{"formula": "WHfS₂Te₂", "sg": "P3m1", "xc": "r2SCAN+rVV10", "ρ_calc [g/cm³]": 7.969, "nearest-neighbor distance averaged over all atoms [Å]": 2.590, "cell length a [Å]": 3.508, "lattice parameter c [Å]": 13.33, "mean bond length between the Hf site and its 3 nearest neighbours [Å]": 2.493}
{"formula": "In2Ga2Sb3As", "sg": "C2", "xc": "DFT-PBEsol", "GH [GPa]": 26.57, "Hill-averaged Young's modulus [GPa]": 67.71, "Γ-point frequency of the computational cell's topmost phonon branch [cm^-1]": 235.0, "formation energy referenced to the I4̄2d phases of InGaAs₂ and InGaSb₂ [meV atom⁻¹]": 10.67, "νH": 0.274, "empirical Vickers hardness estimate [GPa]": 4.012}
{"formula": "manganese palladium platinum oxide (MnPd₂PtO₆)", "sg": "Cmmm", "xc": "MACE-MPA-0 (machine-learned potential)", "remark": "doubtful: the cell is unstable against strain in DFT", "K0 [GPa]": 165}
{"formula": "FePdCu₂ intermetallic", "sg": "P4mm", "case": "-2% [100] uniaxial strain", "xc": "DFT-r2SCAN", "lowest zone-centre optic mode frequency (negative when imaginary) [cm^-1]": 112.7}
{"formula": "calcium palladium aluminum silicide (CaPdAlSi₂)", "sg": "I4̄m2", "case": "+2.4% biaxial strain parallel to (100)", "xc": "MS0", "V/N [Å3/atom]": 18}
{"formula": "gallium sulfide (Ga₂S₃)", "sg": "Imm2", "xc": "DFT-PBEsol", "remark": "doubtful: two programs disagree under PBEsol", "lattice thermal conductivity at 300 K, averaged over x, y and z [W/(m·K)]": 10.81, "direction-averaged lattice contribution to the thermal conductivity at 300 K with every element isotopically pure [W/(m·K)]": 11.01}
{"formula": "indium scandium nitride (InScN₂)", "sg": "I4̄2d", "xc": "PET-MAD-S 1.6+D3(BJ) (machine-learned potential)", "C44 [GPa]": 76.18, "νH": 0.344, "vL (polycrystal) [km/s]": 6.234, "shear sound speed (polycrystalline) [km/s]": 3.040, "Debye characteristic temperature from elastic data [K]": 412.6}
{"formula": "Ca₂PdZn₂ intermetallic", "sg": "Immm", "xc": "DFT-r2SCAN", "V/N [Å3/atom]": 22}